Simulation summary

With r2SCAN+U+rVV10, we obtain for BrCl₄CoFe (space group C2/m) an E_exf per unit area of 9.3 meV/Å², an exfoliation energy E_exf of 45 meV per atom, a monolayer IP of 7.26 eV and a monolayer electron affinity of 5.60 eV.